When tetragonal TiCu$_4$ZnIn$_2$ (space group P4/mmm, no. 123) is calculated with r2SCAN, the plasma energy ħω_p is 3.90 eV, the √⟨v_F²⟩ is 5.40 ×10⁵ m/s, the ρ$_{0λ}$ product is 18.7 ×10⁻¹⁶ Ω m², the lowest plasma frequency ω$_p$ is 3.48 eV, the Drude plasma energy (maximum over directions) is 4.10 eV and the product of resistivity and electron mean free path along the most favourable axis is 17.7 ×10⁻¹⁶ Ω m².

When AuCu3-type USn$_3$ is calculated with r2SCAN, the 6d-projected local density of states at the Fermi level per eV per uranium atom is 0.44, the 5f-projected local density of states at the Fermi level per eV per uranium atom is 1.27, the 5s-projected local density of states at the Fermi level per eV per tin atom is 0.068 and the 5p-projected local density of states at the Fermi level per eV per tin atom is 0.32.

When Bi2CuAlS5 (space group Cmc21) is calculated with r2SCAN, the a-axis hole effective mass is 0.43 m_e, the m$_h$* (∥ c) is 1.5 m_e and the hole effective mass along b is 34 m_e.

We ran r2SCAN on trigonal HgPdTeO$_6$ (space group P$\bar{3}$1c, no. 163) and found that its electron band mass is 0.46 m_e.

We ran r2SCAN on ScGaO3 (space group P63cm) and found that its bandgap pressure coefficient α$_P$ is 31.2 meV/GPa, its computed slope of E$_g$ versus the natural logarithm of volume is -6.16 eV, its computed V(∂E$_g$^dir/∂V) is -7.60 eV and its modulus of hydrostatic compression is 198 GPa.

When Ba2Ag(BO3)2 (space group C2/m) is calculated with r2SCAN, the net magnetization is 0.00 μB/atom.

We ran r2SCAN on monoclinic Na$_3$Sb$_3$O$_6$(AsO$_4$)$_2$ (space group P2$_1$/c, no. 14) and found that its electron band mass is 0.36 m_e.

We ran r2SCAN on orthorhombic Ag$_3$AsS$_4$ (space group Pmn2$_1$, no. 31) and found that its conduction-band density-of-states effective mass is 0.18 m_e, its effective DOS N$_c$ (T = 300 K) is 2e+18 cm⁻³, its spacing of the two lowest CBs is 0.67 eV, its effective hole mass is 1.1 m_e, its m$_h$* (DOS) is 2.0 m_e and its effective valence band density of states (300 K) is 7e+19 cm⁻³.

When orthorhombic Tb$_2$NpN$_4$ (space group Pbam, no. 55) is calculated with r2SCAN, the a-axis hole effective mass is 4.6 m_e and the hole effective mass along b is 4.8 m_e.

We ran r2SCAN+rVV10 on rhombohedral Rb$_3$Ce$_3$MgSe$_8$ (space group R$\bar{3}$m, no. 166) and found that its computed E$_g$ is 0.00 eV.

We ran HSE06 on Sr2TiRuO6 (space group I4/m) and found that its computed E$_g$ is 0.38 eV.

When orthorhombic Co$_2$RhIr$_2$ (space group Cmmm, no. 65) is calculated with r2SCAN, the plasma energy ħω_p is 4.51 eV, the √⟨v_F²⟩ is 3.15 ×10⁵ m/s, the ρ$_{0λ}$ product is 8.73 ×10⁻¹⁶ Ω m², the lowest plasma frequency ω$_p$ is 2.56 eV, the Drude plasma energy (maximum over directions) is 5.82 eV and the product of resistivity and electron mean free path along the most favourable axis is 5.92 ×10⁻¹⁶ Ω m².

When Ni8Bi8SI (space group P4) is calculated with r2SCAN, the NN Ni–S separation is 2.22 Å, the NN Ni–Bi separation is 2.67 Å and the NN Bi–I separation is 4.06 Å.

When cubic Cs$_2$PdCl$_6$ (space group Fm$\bar{3}$m, no. 225) is calculated with r2SCAN+rVV10, the average Bader charge of Cs is 0.87 e, the average Bader charge of Pd is 1.04 e and the average Bader charge of Cl is -0.46 e.

We ran r2SCAN on AgAu3Sn (space group Cmcm) and found that its avg. Im ε$_{inter}$ for λ from 800 to 2500 nm is 48.

When rhombohedral P$_3$Te$_2$O$_{12}$ (space group R$\bar{3}$, no. 148) is calculated with r2SCAN, the average Bader charge of P is 3.87 e, the average Bader charge of Te is 2.82 e and the average Bader charge of O is -1.44 e.